DFT results

## WPd9Zn2 intermetallic (P4/mmm), Au_Pd (site 3 of 4), doped with 2.78% gold
DFT (r2SCAN) results
D(E) averaged from about 0.4 eV below to about 0.4 eV above E_F: 0.593 states/eV per atom

## Ta5Ti2C7 (tantalum titanium carbide) (R-3m), Zr_Ti, doped with 25% zirconium
DFT (PBEsol) results
D(E) averaged from about 0.4 eV below to about 0.4 eV above E_F: 0.293 states/eV per atom

## FePt6Cu intermetallic (Fm-3m), Fe_Cu^{0}, 32 atoms per supercell
TM results
remark: not the ground state
D(E) averaged from about 0.4 eV below to about 0.4 eV above E_F: 0.886 states/eV per atom
spin polarisation near the Fermi level: -16.65 %
highest spin magnetic moment among all atomic sites: 3.338 Bohr magnetons

## Al2NP (P-4m2), C_N, 1/8 substitution
DFT (LDA) results
D(E) averaged from about 0.4 eV below to about 0.4 eV above E_F: 0.199 states/eV per atom

## Pd2In3 intermetallic (P-3m1), Ta_Pd, 1/12 substitution
DFT (PBEsol) results
D(E) averaged from about 0.4 eV below to about 0.4 eV above E_F: 0.375 states/eV per atom

## NiPt2I9 (nickel platinum iodide) (P321)
DFT (PBEsol) results
D(E) averaged from about 0.4 eV below to about 0.4 eV above E_F: 0.794 states/eV per atom
spin polarisation near the Fermi level: -17.10 %
highest spin magnetic moment among all atomic sites: 0.690 Bohr magnetons

## TaWSe4 (tantalum tungsten selenide) (P-6m2), Se_W^{0}, 24 atoms per supercell
DFT (LDA) results
D(E) averaged from about 0.4 eV below to about 0.4 eV above E_F: 0.516 states/eV per atom

## Ru2CoPtAl4 intermetallic (Cmmm), V_Co^{0}, 32 atoms per supercell
DFT (PBEsol) results
D(E) averaged from about 0.4 eV below to about 0.4 eV above E_F: 0.457 states/eV per atom
total magnetic moment per cell: 0.000 Bohr magnetons
highest spin magnetic moment among all atomic sites: 0.000 Bohr magnetons

## Ba3ZrRu2O9 (barium zirconium ruthenium oxide) (P63/mmc), Cl_O (next to 2 Ru), 1/18 substitution
rMS-RPBEl results
D(E) averaged from about 0.4 eV below to about 0.4 eV above E_F: 0.415 states/eV per atom

## LaIr2GeP (P4/nmm), neutral P-on-Ir antisite (4-fold site), 30-atom cell
DFT (r2SCAN) results
D(E) averaged from about 0.4 eV below to about 0.4 eV above E_F: 0.438 states/eV per atom

## HfIrRhSn intermetallic (I-4m2)
vdW-DF2 results
remark: doubtful
D(E) averaged from about 0.4 eV below to about 0.4 eV above E_F: 0.477 states/eV per atom

## NbPtSi (Pnma)
r2SCAN-L results
D(E) averaged from about 0.4 eV below to about 0.4 eV above E_F: 0.563 states/eV per atom

## InSnSb2 (R-3m), Mg substituting for In, 1 in 7
hybrid DFT (HSE06) results
D(E) averaged from about 0.4 eV below to about 0.4 eV above E_F: 0.467 states/eV per atom

## Ta3Mo3C4 (tantalum molybdenum carbide) (P4mm)
r2SCAN+SOC results
D(E) averaged from about 0.4 eV below to about 0.4 eV above E_F: 0.498 states/eV per atom

## Ti5Ge2Sb (I4/mcm), V_Ge^{0}, 32 atoms per supercell
DFT (LDA) results
D(E) averaged from about 0.4 eV below to about 0.4 eV above E_F: 1.098 states/eV per atom

## Al4Ti3C6 (aluminum titanium carbide) (R-3m), V_Ti^{0} (site 1 of 2), 52 atoms per supercell
HSEsol results
D(E) averaged from about 0.4 eV below to about 0.4 eV above E_F: 0.182 states/eV per atom

## Al2NAs (Pmn21)
DFT (PBEsol) results
D(E) averaged from about 0.4 eV below to about 0.4 eV above E_F: 0.149 states/eV per atom

## Sc4Mo4Cr15Co intermetallic (R3m)
AM05 results
D(E) averaged from about 0.4 eV below to about 0.4 eV above E_F: 0.976 states/eV per atom

## Ta2WV3C6 (tantalum tungsten vanadium carbide) (P-1)
hybrid DFT (HSE06) results
D(E) averaged from about 0.4 eV below to about 0.4 eV above E_F: 0.347 states/eV per atom

## Hf5Nb3CN7 (Pm), neutral C interstitial, 32-atom cell
hybrid DFT (HSE06) results
D(E) averaged from about 0.4 eV below to about 0.4 eV above E_F: 0.262 states/eV per atom

## Hf6FeNi intermetallic (C2/m), V_Hf^{0} (12-fold site), 32 atoms per supercell
hybrid DFT (HSE06) results
D(E) averaged from about 0.4 eV below to about 0.4 eV above E_F: 0.678 states/eV per atom

## Fe2CoPd intermetallic (P4/mmm), Rh_Co (14-fold site), doped with 16.7% rhodium
DFT (PBEsol) results
D(E) averaged from about 0.4 eV below to about 0.4 eV above E_F: 0.874 states/eV per atom
spin polarisation near the Fermi level: -58.42 %
total magnetic moment per cell: 45.82 Bohr magnetons
highest spin magnetic moment among all atomic sites: 3.018 Bohr magnetons

## Sn3Ge4Si5 (Cm)
DFT (PBEsol) results
remark: doubtful: it relaxed to a cell whose proportions differ from the given one's by over 8%
D(E) averaged from about 0.4 eV below to about 0.4 eV above E_F: 0.119 states/eV per atom

## InBiO2 (R-3m), Pb substituting for In, 1 in 7
DFT (LDA) results
D(E) averaged from about 0.4 eV below to about 0.4 eV above E_F: 0.144 states/eV per atom